| formula | space group | system | functional | remark | result |
|---|---|---|---|---|---|
| 5-atom antimony cluster on an unsupported MoS₂ monolayer with one out of 16 upper-layer S atoms missing | - | lowest total energy among the structures sampled, no cluster-surface reaction | DFT (PBEsol) | the same calculation in r2SCAN+rVV10 missed its lab check; each separated part has a vacancy of its own | binding energy per atom against isolated adatoms (positive if bound) -0.71 eV; energy to detach one atom as an isolated adatom -0.58 eV; energy to split into adsorbed clusters of 3 and 2 atoms 1.08 eV |
| amorphous In-Zn oxide (In:Zn = 1:3) | - | O atom (bonded to 1 In and 3 Zn; 3.01 Å from the defect) at an O vacancy (charge 0; the missing O was bonded to 1 In and 3 Zn; nearest metals Zn at 1.7 Å, In at 1.9 Å, Zn at 1.9 Å, Zn at 2.2 Å and Zn at 3.0 Å) | r2SCAN meta-GGA | such values missed their lab check; a learned potential made the glass; it may ionize in a larger cell; the sign means little, as η is near 1 | quadrupole coupling C_Q of ¹⁷O 2.19 MHz; field-gradient asymmetry η 0.98 |
| a-Ga₂O₃ | - | O atom (neighbours Ga at 1.78 Å (which has 3 O), Ga at 1.92 Å (5 O), Ga at 1.94 Å (5 O); 3.02 Å from the defect) at an O vacancy holding one H (charge 0; as H on metal; the missing O was bonded to 3 Ga; nearest metals Ga at 1.1 Å, Ga at 1.8 Å, Ga at 3.0 Å, Ga at 3.5 Å and Ga at 3.7 Å) | LAK on r²SCAN geometries | a learned potential made the glass; this form is never the stable one in HSE06 | net s spin on the atom (in its PAW sphere) 0.006 electrons; net p spin on the atom (in its PAW sphere) 0.074 electrons |
| Y-substituted wurtzite Al₀.₇₅Sc₀.₂₅N (4.17% cation-site substitution) | - | fully relaxed, single Al₃₄Sc₁₂Y₂N₄₈ SQS | HSE06 hybrid DFT | - | static permittivity perpendicular to c (at fixed strain) 9.21; static permittivity along c (at fixed strain) 12.37 |
| Pd(110) surface carrying 4.7 adsorbed chlorine atoms per nm², with no termination before adsorption | - | reaction HCl(g) → Cl(surface) + 1/2 H2(g), 0.86 nm^2 surface supercell | r²SCAN+rVV10 | this method missed its lab check; its electronic state is in doubt; r2SCAN+rVV10's magnetism here may be an artefact | mean reaction energy (from zero up to this coverage) -1.18 eV |
| gaseous IrMeCl2 | - | name: dichloro(methyl)iridium | ωB97M-V//ωB97X-D3(BJ) | - | change in the anion's energy on relaxing from the neutral's geometry -0.21 eV |
| vapor-phase TaF₄(OH) splitting into neutral TaF₄ and OH fragments | - | - | B2GP-PLYP-D3(BJ)//ωB97X-D3(BJ) | not checked against measurements | bond dissociation energy at 0 K 5.05 eV |
| amorphous SiO2 | - | one CH4 molecule, at one cell's bottleneck, in a ring of 9 Si and 9 O atoms, centred 2.05 Å from the nearest atom of the undisturbed glass, closest contact H to O 1.96 Å, at the transition state | r²SCAN+rVV10 | a learned potential made the glass | harmonic wavenumber of the guest with the glass held still (13th highest mode) 270 cm-1; harmonic wavenumber of the guest with the glass held still (14th highest mode) 170 cm-1 |
| dissociative attachment process e + HfCl₃(NH₃) → Cl⁻ + HfCl₂(NH₃) in the gas phase | - | - | ωB97M-V//ωB97X-D3(BJ) | not checked against measurements; spin-contaminated | thermochemical threshold energy at 0 K 1.72 eV |
| vdW trilayer of WS₂ (AbA, bottom), MoS₂ (BaB, middle) and WS₂ (AbA, top) | - | bottom-up stacking notation, uppercase anions, strained into a commensurate 1×1 cell | rev-vdW-DF2 | not checked against measurements | valence band maximum relative to the vacuum above -5.526 eV; conduction band minimum relative to the vacuum above -4.407 eV |
| gas-phase dissociative ionization e⁻ + Ru(CO)3(CNMe) → Ru(CO)2(CNMe)⁺ + CO + 2 e⁻ | - | CNMe: methyl isocyanide | ωB97M-V//ωB97X-D3(BJ) | not checked against measurements; far from the other functionals | thermochemical threshold energy at 0 K 7.88 eV |
| vanadium on W's site in free-standing monolayer WSSe (Janus 2H) | - | - | HSE06 hybrid DFT | a hybrid suits the metal reservoir poorly; not checked against measurements | formation energy when neutral (from bcc V and bcc W) -0.10 eV |
| the aqueous cleavage of the Ge-H bond of GeH2(SiH3)-H (a cluster model of SiGe) by water | - | 3 further explicit waters, in pure water, direct path with no adduct | PBE0-D3(BJ)/SMD//B3LYP-D4 | this method missed its lab check | Gibbs energy of the reactant complex relative to the separated reactants (25 °C) 20.9 kJ/mol; Gibbs energy of the transition state relative to the separated reactants (Ge-O forms, Ge-H breaks and 4 H transfers, 25 °C) 177.4 kJ/mol; Gibbs energy of the product complex relative to the separated reactants (25 °C) 27.7 kJ/mol |
| nickel monosilicide | Pnma, No. 62 | vacancy-mediated migration of Fe, replacing nickel, paired with a nickel vacancy, b the shortest and c the longest axis | RPBE on r²SCAN geometries | the same calculation in r2SCAN missed its lab check; an upper bound | activation energy of diffusion at a fixed vacancy concentration 2.38 eV |
| one silver atom replacing a host atom 1.9 Å beneath the (0001) face of ferromagnetic cobalt | - | - | rev-vdW-DF2 | this method missed its lab check on pure metals | substitution energy (Ag taken from solid Ag, Co returned to ferromagnetic solid Co) 1.71 eV; segregation energy (from the like site 4.0 Å deep, negative if this site is favored) 0.12 eV |
| bare, unpassivated (110) RuAl | - | surface Ru atom (bonded to 6 Al and 4 Ru, and to 2 C and Ru of the adsorbate; 0.3 Å above the adsorbate-free surface's top heavy atom; one of 2 alike) beside intact adsorbed (2,4-dimethylpentadienyl)(ethylcyclopentadienyl)ruthenium, θ = 1.00 nm⁻² | PBEsol ΔSCF on r²SCAN+rVV10 geometries | its lab check passed, but had no case like this; partly dissociated, with a bond stretched by over 18%; its calibration, in a metal, may not carry over | core-level Ru 3d5/2 binding energy (from the Fermi level, calibrated to one measured line) 279.21 eV |